Calculated properties

beta-Si3N4, Ge dopant on a Si site (GeSi), charge -1, spin 1/2, about Cs symmetry, nucleus: N with 2 Si at 1.65 to 1.69 Å and 1 Ge at 1.92 Å, 1.92 Å from the atom with the most spin, mean of 2 alike by PBEsol on HSE06 geometries (remark: this charge is never the stable one) -> ¹⁴N isotropic hyperfine coupling constant 82.6 MHz, nitrogen-14 anisotropic hyperfine parameter (A∥ − a)/2 6.45 MHz, ¹⁴N nuclear quadrupole coupling constant -1.82 MHz, spin density integrated over the atom's Voronoi cell 0.154 electrons